Calculated properties

compound, space group, system, functional, remark, EA [eV]
K4 P2 Zn1, "R-3m, rhombohedral", "(11-20) surface, 11.3 Å thick film", DFT-HSE06, -, 1.88
MoW2Se3Te3, -, sheet, DFT-r2SCAN, doubtful, 4.23